First-principles data

crystal & symmetry & system & theory & remark & result \\
\hline
hydroxylated α-Al2O3(0001), with 15.3 bridging OH per nm² & - & C atom (in C4FeO4; bonded to O and Fe; C-O 1.15 Å, C-Fe 1.75 Å; one of 2 alike) of the adsorbed product of the step Fe(CO)5 → Fe(CO)4* + CO, coverage 0.73 per nm² & HSE06 ΔSCF on r²SCAN+rVV10 geometries & not checked against measurements; the product may have lower forms; less sure, as electrons probably drifted into a level that the hole pulls down & core-level C 1s binding-energy shift (relative to C bonded to O and Fe in gaseous Fe(CO)5, a mean over 5 such atoms) -2.67 eV \\
gaseous Mn(hfac)2(H2O)2 & - & from the C2/c crystal, 2 f.u. per primitive cell, disorder replaced by an ordered model & r²SCAN on an unrelaxed geometry taken from a crystal & - & energy of the S = 3/2 state relative to the S = 5/2 state 166 kJ/mol; energy of the S = 1/2 state relative to the S = 5/2 state 203 kJ/mol \\
rock salt AlN with Li on 2.08% of the cation sites and Si on 4.17% of the cation sites & - & stress-free, one quasi-random Al45Si2LiN48 cell & r²SCAN+rVV10 & not checked against measurements & lattice constant a 4.030 Å \\
gas-phase dissociative ionization e⁻ + CrCp(OH) → Cr(OH) + Cp⁺ + 2 e⁻ & - & - & PBE0-D3(BJ)//ωB97X-D3(BJ) & not checked against measurements & thermochemical threshold energy at 0 K 11.42 eV \\
metallic rhodium (Rh) & Fm$\bar{3}$m & random substitution of rhodium by magnesium, N$_{defects}$/N$_{sites}$ = 5.8/100 & DFT (PBEsol) & - & root-mean-square displacement of the atoms from their lattice sites 0.03 Å; largest principal strain against the perfect crystal at equal volume (in any cell, uncertain by up to 2 points) 0.1 % \\
interstitial H in amorphous In2O3 (in cells of 150 atoms) & - & 150-atom sample no. 4 & HSE06 (relaxed in HSE06) & a learned potential made the glass; not checked against measurements; the RPA puts such levels lower in energy & transition level below conduction band (+1/-1, between each charge's most stable site, counting only the hydride at -1) -1.53 eV; transition level below conduction band (+1/-1, between each charge's most stable site) -0.93 eV \\
hydroxylated anatase TiO2(001), with 4.7 terminal OH per nm² & - & reaction OH* + N2H4 → NHNH2* + H2O (surface group's replacement), 1.28 nm² cell & HSE06-D3(BJ)//r²SCAN+rVV10 & not checked against measurements & adsorption energy before reaction (negative if bound) -0.82 eV; reaction energy (from the separated reactants to the separated products) 0.34 eV; reaction energy (from the separated reactants to the separated products, at the best site found) -0.04 eV; reaction energy (from the separated reactants to the adsorbed products, before desorption) -0.17 eV; desorption energy of the gaseous product 0.51 eV \\
In-Ga-O in the amorphous phase (In:Ga at. ratio 2:1) & - & O atom (bonded to 3 In and 1 Ga; 3.23 Å from the defect) at an O vacancy (charge 0; the missing O was bonded to 2 In and 2 Ga; nearest metals Ga at 1.6 Å, In at 2.1 Å, Ga at 2.2 Å, In at 2.4 Å and Ga at 3.4 Å) & LAK on r²SCAN geometries & such values missed their lab check; a learned potential made the glass; the structure isn't a minimum in HSE06 & quadrupole coupling C_Q of ¹⁷O 2.93 MHz \\
wurtzite gallium(III) nitride & P6$_{3}$mc & lithium–manganese complex (LiGa–MnGa), charge +1, spin 1/2, about Cs symmetry, nucleus: N with 3 Ga at 1.94 Å, 5.13 Å from the atom with the most spin & r²SCAN on HSE06 geometries & the ground state is unsure; may not be the lowest state of this charge; may be spin-contaminated; in a test radical the isotropic part was over 25% off the all-electron value & isotropic ¹⁴N hyperfine coupling a -49.5 MHz; axial ¹⁴N hyperfine coupling b (A∥ = a + 2b) -33.6 MHz \\
InGaZnO$_{4}$ quenched into the amorphous state at 3 K ps⁻¹ & - & O atom (bonded to 2 In and 1 Ga at 1.90 to 2.14 Å), melt-quench model no. 6, without defects & r²SCAN with semicore states & such values missed their lab check; a learned potential made the glass & quadrupole coupling C_Q of ¹⁷O 3.72 MHz \\
V at the coincidence interface of Ru(0001) with Ti-terminated TiN(111) & - & one solute atom per 1.01 nm², matched at 16:13 surface cells, rotated by 13.9°, TiN strained by 0.3% and 0.3% & r2SCAN meta-GGA & this method missed its lab check; an idealized interface, with no sites tried inside the TiN; the conductor would break within itself first & Rice-Wang change in the work of separation per solute atom (negative if embrittling) (solute on the Ru fracture surface) -0.46 eV; change in the work of separation per area (solute on the Ru fracture surface) -0.07 J/m² \\
the aqueous cleavage of the Si-O bond of Si(OSiH3)(OH)2-OSiH3 (a cluster model of SiO2) by H3PO4 & - & 1 further explicit water, etchant at 1 mol/L, an alternative to the lowest path found, associative path & r²SCAN-D4/SMD//B3LYP-D4 & this method missed its lab check; a structure keeps a stray imaginary mode & Gibbs energy barrier at 25 °C (largest rise from the reactants or any minimum reached first) 75.4 kJ/mol \\
amorphous GeSe with one added Mo atom & - & in the 0 charge state, mean over the most stable site of each cell & PBEsol on r²SCAN geometries & not checked against measurements; a learned potential made the glass & solution energy (against bulk Mo) 0.29 eV; solution energy (against a free Mo atom) -6.82 eV \\
zircon (ZrSiO$_{4}$) & - & diffusion of interstitial tungsten, path: the lowest for long-range travel along one line, charge +2 & HSE06 hybrid DFT & a change of spin could lower the barrier; the supercell may bias an open shell's anisotropy; not checked against measurements & slope of the migration barrier with tensile biaxial strain in the (001) plane -159 meV/%; slope of the migration barrier with tensile strain under uniaxial stress along [100] (minimum over orientations) -82 meV/%; slope of the migration barrier with tensile strain under uniaxial stress along [100] (maximum over orientations) -70 meV/% \\
C11b MoSi2(110) / 1 atomic plane of rock-salt TiN(001) / C11b MoSi2(110) junction & - & lowest layer named first, shared in-plane supercell holding 6:12:6 surface cells, peak strain 2.5%, angle between close-packed rows across the lower interface 3°, across the upper 3° & DFT (PBEsol) & the same calculation in r2SCAN missed its lab check; an idealized interface; a layer is distorted or partly rebuilt & work of adhesion (between the lower MoSi2 and the TiN) 2.19 J/m² \\
a-In–Ga–Zn–O with cation ratio In:Ga:Zn = 1:4:1 & - & O atom (bonded to 2 Ga and 1 Zn at 1.82 to 2.02 Å), melt-quench model no. 7, without defects & LAK on r²SCAN geometries & such values missed their lab check; a learned potential made the glass & quadrupole coupling C_Q of ¹⁷O 5.85 MHz \\
beta-Ga2O3 & C2/m & F on O's site next to Li on Ga's site, charge +2, spin 3/2, on the Ga site with 4 O at a mean 1.84 Å and the O site with 4 Ga at a mean 2.01 Å, about Cs symmetry, nucleus: Li with 1 F at 1.79 Å and 3 O at 1.88 to 1.89 Å, part of the defect, 1.88 Å from the atom with the most spin & DD-PBE0 on HSE06 geometries & the ground state is unsure & isotropic ⁷Li hyperfine coupling a -3.92 MHz; axial ⁷Li hyperfine coupling b (A∥ = a + 2b) -0.82 MHz; quadrupole coupling eQVzz/h of ⁷Li -0.06 MHz; net spin on the atom (in its Voronoi cell) -0.005 electrons \\
galena (lead sulphide) & Fm$\bar{3}$m & silicon at an interstitial site (Si$_{i}$) & r²SCAN+rVV10 & - & distance from the Si atom to its nearest neighbour, S (charge +4) 2.13 Å; distance from the Si atom to its nearest neighbour, S (charge +2) 2.14 Å \\
wurtzite Al0.67Sc0.33N with C on 2.08% of the anion sites and O on 2.08% of the anion sites & - & stress-free, one quasi-random Al32Sc16CN46O cell, uniform polarization reversal through the layered hexagonal structure & r²SCAN+rVV10 & - & volume per cation site (at the transition state) 21.98 Å³; c/a ratio (at the transition state) 1.283; calculated band gap (at the transition state) 1.64 eV \\
clean (111) surface of copper & - & O atom (bonded to C, and to 3 Cu of the surface) of intact adsorbed OCH3, surface coverage 1.14 nm⁻² & RPBE ΔSCF on r²SCAN+rVV10 geometries & - & core-level O 1s binding energy (from the Fermi level, calibrated to one measured line) 530.98 eV \\
diamond cubic Si & Fd-3m & Bi on Si's site next to C on Si's site, charge 0, spin 1/2, about C3v symmetry, nucleus: Si with 4 Si at 2.35 to 2.36 Å, 3.45 Å from the atom with the most spin, mean of 3 alike & PBEsol on HSE06 geometries & the isotropic part lacks core polarization & isotropic ²⁹Si hyperfine coupling a -10.0 MHz; axial ²⁹Si hyperfine coupling b (A∥ = a + 2b) -0.69 MHz \\
In-Ga-O in the amorphous phase (In:Ga at. ratio 1:2) & - & Ga atom (bonded to 4 O at 1.80 to 1.94 Å) (the lower in coupling of 2 such), melt-quench model no. 3, without defects & r²SCAN with semicore states & such values missed their lab check; a learned potential made the glass & quadrupole coupling C_Q of ⁷¹Ga 24.4 MHz \\
layered hexagonal (held flat) AlN with Li on 12.5% of the cation sites and Hf on 25% of the cation sites & - & stress-free, one quasi-random Al30Hf12Li6N48 cell & r2SCAN meta-GGA & not checked against measurements & energy relative to the wurtzite phase 41.1 meV per formula unit \\
an extra B atom in amorphous Ti42Si8N50 & - & in one cell, at the highest saddle of the easiest endless path, with nearby atoms N 1.50, N 1.52, Ti 2.13, Ti 2.13, Ti 2.27, Ti 2.34, Ti 2.47, Ti 2.65 Å away, without zero-point energy & RPBE on rescaled r²SCAN geometries & not checked against measurements; for H in metallic glasses such barriers are mostly above the measured ones; a learned potential made the glass & activation energy of permeation (per atom, from α-rhombohedral B) 2.20 eV \\
C dangling bond with three Si neighbors and an added F atom near the polar 4H-SiC/SiO$_{2}$ interface in model 2 & - & interface 2 (SiO$_{2}$ on the carbon face, (000$\bar{1}$), of 4H-SiC), 0.9 Å into the 4H-SiC & HISS & one site in one model; the site was built around H, so may be tight; a lower structure may be missing; not checked against measurements & binding energy (positive if bound) relative to a free F atom (charge 0 before and after) 3.51 eV; binding energy (positive if bound) relative to a free F atom (Fermi level at the VBM of 4H-SiC) 3.51 eV; binding energy (positive if bound) relative to a free F atom (Fermi level at mid-gap of 4H-SiC) 3.51 eV; binding energy (positive if bound) relative to a free F atom (Fermi level at the CBM of 4H-SiC) 1.95 eV \\
Mo(NH$_{2}$)(PF$_{3}$)* → Mo(NH)(PF$_{3}$)* + H* on the Mo/N-terminated β-Mo$_{2}$N(001) surface & - & - & rev-vdW-DF2 & this method puts whole depositions too far uphill & reaction energy (each species adsorbed separately) -0.02 eV \\
gas-phase dissociative ionization e⁻ + Cr(CO)5(SMe2) → Cr(CO)4(SMe2) + CO⁺ + 2 e⁻ & - & - & B2GP-PLYP-D3(BJ)//ωB97X-D3(BJ) & not checked against measurements & thermochemical threshold energy at 0 K 15.79 eV \\
a-In–Ga–Zn–O with cation ratio In:Ga:Zn = 3:2:1 & - & Ga atom (bonded to 5 O at 1.85 to 2.15 Å), melt-quench model no. 6, without defects & r²SCAN with semicore states & such values missed their lab check; a learned potential made the glass & quadrupole coupling C_Q of ⁷¹Ga -6.2 MHz \\
reaction TiCpCl3* + H* → TiCpCl2* + HCl* on Si/Ti-terminated Ti5Si3(0001) & - & - & RPBE//rev-vdW-DF2 & the program warned about an electronic state; the path's real top is probably higher; only an estimate, as no saddle converged & activation barrier from the separately adsorbed reactants 1.90 eV \\
hydroxylated (101) face of α-cristobalite SiO$_{2}$ with 4.9 OH nm⁻² present as single silanols & - & band of the bend of OH bonded to Si (mixed with the Si-O stretch of OH bonded to Si; bend of OH bonded to B; the highest in wavenumber of 3 such; 2 modes per cell) at the reacting site before the step B-O-H* + HfCl4 → B-O-HfCl3* + HCl (earlier: BCl3 binds at O-H and loses Cl as HCl, then H2O replaces the grafted group's Cl with OH, releasing HCl (twice)), 1.6 nm² per periodic cell & r²SCAN+rVV10 & - & share of the named motion in the band 26 % \\
hafnium dioxide (HfO$_{2}$) & Pca2$_{1}$ & substitutional carbon on the oxygen site (CO), 3-coordinate O site, mean O–Hf bond length 2.10 Å, spin-only moments 1 μB (charge +1) and 0 μB (charge 0), charge +1 in a higher-lying local minimum & HSE06 hybrid DFT & from an extrapolated curve; such barriers missed their lab check, and real ones can be far lower & classical capture barrier from the configuration-coordinate curves (hole capture at charge 0) 0.78 eV \\
product complex of the gas-phase ligand exchange Co(tmeda)Cl2 + Al(CH3)3 → Co(tmeda)(CH3)Cl + Al(CH3)2Cl & - & quartet; tmeda: tetramethylethylenediamine & ωB97X-D3(BJ) & - & Al-Cl distance (bond that the reaction forms) 2.20 Å; Al-Cl Mayer bond order (bond that the reaction forms) 0.82 \\